According to HSE06 on r2SCAN+rVV10 geometries, an unsupported (110) nanosheet comprising 2 cationic layers of orthorhombic Pbcn-Hf0.5Zr0.5O2 (indices in the a, b, c = 5.0, 5.7, 5.2 Å setting, Hf/Zr alternating plane by plane, adsorbate-free) (remark: not checked against measurements; the film left that phase as it relaxed, and what it became depends on the search) has a slab energy in excess of the bulk crystal divided by the total area of both surfaces of 1.320 J m-2, an energy above the bulk monoclinic (P21/c) polymorph of 893.6 meV per cation and an abs. face-to-face vacuum-level offset of 0.00 eV.